crystal  system  method  remark  ¹¹⁵In quadrupolar coupling constant C_Q [MHz]  EFG asymmetry parameter η
InGaZnO₄ with an amorphous structure  In atom (bonded to 6 O at 2.12 to 2.59 Å), no defects, quench #7  r2SCAN meta-GGA  such values missed their lab check, which had only other elements; a learned potential made the glass  -187  0.78